First-principles data

bare Cu(111), surface Cu atom (bonded to 9 Cu, and to F of the adsorbate; 0.1 Å above the adsorbate-free surface's top heavy atom; one of 7 alike) beside the adsorbed product of the step MoF6 → MoF5* + F*, coverage 1.14 per nm²
functional: PBEsol ΔSCF on r2SCAN+rVV10 geometries
remark: its lab check passed, but had no case like this; may be in another magnetic state; the product may have lower forms
Cu 2p3/2 BE (vs. EF, one-point calibration to experiment): 932.22 eV
Cu 2p3/2 binding energy shift relative to the substrate peak: -0.59 eV

single W atom adsorbed at a close-packed step of Nb(110)
functional: transition-state theory on RPBE with PBEsol's prefactor
remark: the same calculation in r2SCAN+rVV10 missed its lab check on barriers; the adatom is metastable, as it's lower once it enters or rearranges the surface; the slab's magnetism may be an artefact; the prefactor is assumed, and may be tenfold off
push-out rate per path for descending the step at 25 °C: 1.5e+09 s⁻¹
push-out rate per path for descending the step at 100 °C: 6.1e+09 s⁻¹
push-out rate per path for descending the step at 250 °C: 2.9e+10 s⁻¹
push-out rate per path for descending the step at 400 °C: 6.8e+10 s⁻¹

clean Al(111) surface after addition of 14.5 Cl/nm², recoil ejection of Al2Cl6 from the surface, kick along the outward normal to the group Al2Cl6 as a whole, which has 1 Al-Cl bond to the surface and whose Al lies 1.21 Å below the highest atom, 0.83 nm² cell at 0 K, one trajectory after a recoil of 4.544 eV, the departing fragment being the kicked atoms with any ligands that hung on them, less any that have broken away
functional: r2SCAN molecular dynamics
remark: the fragment may still share charge with the slab where its flight was stopped
surface-ward force on the departing fragment at 31.23 fs: 1.82 eV/Å
surface-ward force on the departing fragment at 62.4 fs: 2.01 eV/Å
surface-ward force on the departing fragment at 101.36 fs: 0.07 eV/Å
surface-ward force on the departing fragment at 140.32 fs: 1.03 eV/Å
surface-ward force on the departing fragment at 179.27 fs: -0.21 eV/Å
surface-ward force on the departing fragment at 222.13 fs: 0.74 eV/Å

hydroxylated α-Al₂O₃(0001), with 15.3 bridging OH per nm², reaction O-H* + Ti(C5Me5)(OMe)3 → O-Ti(C5Me5)(OMe)2* + MeOH (first ligand exchange), cell area 1.37 nm²
functional: HSE06-D3(BJ)//r2SCAN+rVV10
remark: other bonds change too
calculated band gap of the thin slab after the reaction step (surface states included, any gas-phase product removed): 4.28 eV
energy of the slab's highest occupied state with respect to vacuum after reaction and desorption of any gaseous byproduct: -5.38 eV
E_LUMO − E_vac of the slab after reaction, with any gaseous byproduct removed: -1.10 eV

amorphous phase of In-Ga-Zn-O with 5:1:3 cation stoichiometry, 20 O atoms (those within 4 Å of the defect) at an O vacancy with one H 3.7 Å away (charge +1; as H on metal; the missing O was bonded to 3 In and 1 Zn; the metals nearest to the vacant site are Zn at 1.6 Å, In at 2.1 Å, In at 2.6 Å, Zn at 3.0 Å and In at 3.0 Å)
functional: DFT (r2SCAN)
remark: not checked against measurements; a learned potential made the glass; without the cell's charged background, about 0.2 eV higher per unit of positive charge
average initial-state O 1s core-level binding energy shift relative to the same atoms in the defect-free structure: 0.03 eV

Cl transfer from adsorbed SiCl₂F to the Si/Ti-terminated C54-TiSi₂(131) surface (unit cell with a < b < c) to give SiClF* and Cl*
functional: harmonic transition-state theory on rev-vdW-DF2
remark: this method missed its lab check on barriers
log10 of the forward rate coefficient in s⁻¹ at 200 °C: 12.1
log10 of the forward rate coefficient in s⁻¹ at 300 °C: 12.2
log10 of the forward rate coefficient in s⁻¹ at 400 °C: 12.3
base-10 logarithm of the per-site reverse rate constant in s⁻¹ at 300 °C and unit coverages: 5.7

4H-SiC(0001) surface with 1 ML OH (one per outermost Si atom), ordered monolayer of the silanetriol C12H25F3O3Si (O-H* + R-Si(OH)3 → O-Si(OH)2R* + H2O, R = 12,12,12-trifluorododecyl), areal density 4.88 nm⁻², 2-molecule supercell
functional: BEEF-vdW on rev-vdW-DF2 geometries
remark: not checked against measurements; on the hexagonally stacked one of this polytype's two terraces; the silanes aren't cross-linked
SAM formation energy per molecule vs the unfunctionalized surface and gas-phase precursor (negative if exothermic): 0.15 eV

elementary step cyclo[C(CH₃)(SiI)CHCHCHCH]* → cyclo[C(CH₃)(Si)CHCHCHCH]* + I* on ScSi(010) (Sc/Si termination, lattice parameters c < a < b)
functional: harmonic transition-state theory on rev-vdW-DF2
remark: this method missed its lab check on barriers
log10 of the forward rate coefficient in s⁻¹ at 200 °C: 12.2
log10 of the forward rate coefficient in s⁻¹ at 300 °C: 12.3
log10 of the forward rate coefficient in s⁻¹ at 400 °C: 12.3
base-10 logarithm of the per-site reverse rate constant in s⁻¹ at 300 °C and unit coverages: -9.5